InMg<sub>4</sub>Te<sub>30</sub>O<sub>65</sub> [R-3, No. 148] was studied in r2SCAN meta-GGA (remark: the magnetic order is undecided), where its maximum local magnetic moment equals 0.02 μ_B, its saturation magnetisation μ_0M_s equals 0.01 T and its absolute DOS spin polarization at E<sub>F</sub> equals 20 %.
Within r²SCANh, W<sub>8</sub>Sb<sub>16</sub>O<sub>47</sub>Se [P1, No. 1] is found to have a calculated band gap of 1.90 eV.
KY2AuO4 [P-3m1] was studied in r²SCAN, without spin-orbit coupling, at 300 K, where its electron density-of-states effective mass equals 1.45 mₑ and its m*<sub>DOS</sub>,h equals 8.87 mₑ.
TiAlY<sub>5</sub>Si<sub>5</sub>O<sub>21</sub> [P1, No. 1] was studied in PBE0, where its magnetization M equals 0.00 Bohr magnetons per atom.
Within r2SCAN meta-GGA, the (110) surface of Bi2PdO4 [P4/ncc] is found to have a surface energy σ of 0.64 J/m^2.
Within r2SCAN meta-GGA, Ca10O(PO4)6 [P-6] is found to have a magnetization M of 0.00 Bohr magnetons per atom.
a (1 0 0)-oriented Al<sub>5</sub>Li<sub>3</sub>Te<sub>8</sub> surface [P1, No. 1] was studied in r²SCAN+rVV10, where its surface energy σ equals 0.42 J/m^2.
Within HSE06 hybrid DFT, Sb2O5 [P21/c] is found to have a formation enthalpy of -1.25 eV atom⁻¹. Experiment gives Sb2O5 (C2/c) a formation enthalpy of -1.422 eV/atom (calorimetry).
Within r²SCAN+rVV10, Ga<sub>4</sub>Y<sub>4</sub>Ba [Pmmn, No. 59] is found to have a G of 29 GPa and a Young's modulus (Y) of 70 GPa.
Al<sub>2</sub>In<sub>3</sub>P<sub>5</sub> [Imm2, No. 44] was studied in HSE06 hybrid DFT, where its valence band complexity factor N<sub>v</sub>*K* from HSE06 equals 2.4, its hole mass m<sub>h</sub> along the lowest-mass direction with the HSE06 hybrid functional equals 0.19 mₑ, its HSE06 hole effective mass along the heaviest direction equals 7.79 mₑ, its minimum vertical separation between the two highest valence bands near the VBM (HSE06) equals 0.06 eV, its assured p-type complexity factor at the HSE06 level equals 2.4 and its assured hole density-of-states effective mass (HSE06) equals 0.75 mₑ.
a (1 2 0)-oriented WNb<sub>11</sub>Si<sub>11</sub>B surface [Amm2, No. 38] was studied in r2SCAN meta-GGA, where its surface energy σ equals 1.73 J/m^2.
Within r²SCAN+rVV10, the (010) surface of LaMoB4 [Cmmm] is found to have a surface energy σ of 2.39 J/m^2.
Al<sub>2</sub>Zn<sub>7</sub>Mg<sub>12</sub> [Cmmm, No. 65] was studied in r2SCAN meta-GGA, where its ρ equals 3.43 g/cm^3, its formation energy with respect to competing phases equals 33 meV per atom, its cohesive energy per atom equals 1.87 eV atom⁻¹ and its electronic density of states at the Fermi level N(E<sub>F</sub>) equals 0.33 per eV per atom.
Within r2SCAN meta-GGA, CuMn2CrO6 [C2/m] is found to have a calculated minimum vertical gap between the valence and conduction bands of 1.20 eV.
BiMn3(IO3)(SeO3)7 [P1] was studied in HSE06 hybrid DFT (remark: the magnetic order is undecided), where its maximum local magnetic moment equals 2.56 μ_B, its saturation magnetisation μ_0M_s equals 0.06 T and its energy by which FM order is favored over the best competing order equals -2 meV per magnetic atom.
DyTm3O6 [Ibca] was studied in r2SCAN meta-GGA (remark: 4f moments left out), where its magnetization M equals 0.00 Bohr magnetons per atom.
Within r2SCAN meta-GGA, PbPt<sub>2</sub>Y<sub>2</sub>Sm<sub>3</sub> [I-42m, No. 121] is found to have a G of 23 GPa and a Young's modulus (Y) of 63 GPa.
Within r²SCAN+rVV10, YPr<sub>2</sub>Na<sub>3</sub>O<sub>6</sub> [Fddd, No. 70] is found to have a ρ of 5.00 g/cm^3 and a formation energy with respect to competing phases of 7 meV per atom.
GeSi<sub>4</sub>C<sub>5</sub> [P2<sub>1</sub>, No. 4] was studied in the study of doping limits (r²SCAN+rVV10, against HSE06's band edges), where its p-type doping limit relative to the valence band maximum equals -0.70 eV, its n-type Fermi-level limit below E<sub>C</sub> equals -0.58 eV and its larger of the n-type and p-type doping limits equals -0.58 eV.
Se7S2 [C2] was studied in r²SCAN+rVV10, where its formation enthalpy equals 0.02 eV atom⁻¹.
Within r²SCAN+rVV10, HgSbTeF<sub>7</sub> [P-1, No. 2] is found to have a bulk modulus K of 18 GPa.
Within r²SCAN+rVV10, Zn6In5GaAs6Te6 [P1] is found to have a formation enthalpy of -0.42 eV atom⁻¹.
Ti<sub>3</sub>Hf<sub>2</sub>KC<sub>4</sub>O<sub>2</sub> [P-3m1, No. 164] was studied in r2SCAN meta-GGA, where its magnetization M equals 0.00 Bohr magnetons per atom.
V<sub>3</sub>MgO<sub>4</sub> [I4/mmm, No. 139] was studied in r²SCAN+U, where its G equals 108 GPa and its Young's modulus (Y) equals 270 GPa.
Within r²SCAN+U+rVV10, La2Cu2O5 [Cmcm] is found to have a maximum local magnetic moment of 0.61 μ_B, a saturation magnetisation μ_0M_s of 0.00 T and an energy by which FM order is favored over the best competing order of -147 meV per magnetic atom.
Within r2SCAN meta-GGA, In<sub>2</sub>Zr<sub>3</sub>C<sub>2</sub> [R-3m, No. 166] is found to have a ρ of 7.00 g/cm^3, a cohesive energy per atom of 6.02 eV atom⁻¹ and an electronic density of states at the Fermi level N(E<sub>F</sub>) of 0.532 per eV per atom.
Within r2SCAN meta-GGA, a (11-24)-oriented TaAlSrBaO<sub>6</sub> surface [P6<sub>3</sub>/mmc, No. 194] (remark: perhaps lowered by a distortion) is found to have a surface energy σ of 1.53 J/m^2.
Within r2SCAN meta-GGA, RuRh4Pd2Hg3Ga6 [Pmmm] is found to have a formation enthalpy of -0.52 eV atom⁻¹.
Within r2SCAN meta-GGA, the Vac<sub>N</sub><sup>×</sup> defect in TaHf<sub>2</sub>N<sub>3</sub> [I4/mmm, No. 139] is found to have a change in total supercell magnetisation on introducing a vacancy of 0.00 μ_B.
a (2 1 1)-oriented Os<sub>2</sub>HfSc surface [Fm-3m, No. 225] was studied in DFT (PBEsol), where its surface energy σ equals 2.85 J/m^2.
Within r2SCAN meta-GGA, Ba6Mg19Al4 [Immm] (remark: the magnetic order is undecided) is found to have a maximum local magnetic moment of 0.03 μ_B, a saturation magnetisation μ_0M_s of 0.01 T and an absolute DOS spin polarization at E<sub>F</sub> of 1 %.
a (1 3 1)-oriented GaMo<sub>3</sub>Si<sub>5</sub> surface [Fmm2, No. 42] was studied in r2SCAN meta-GGA, where its surface energy σ equals 2.32 J/m^2.